Task: estimate the PBEsol result for neutral S(Se) (site 1 of 3) in trigonal Ge2 S1 Se1 (space group P3m1) (48-atom cell).
Answer: avg. 1NN radial relaxation around the defect (+ outward, − inward) -0.048 Å and maximum host-atom displacement Δr_max 0.075 Å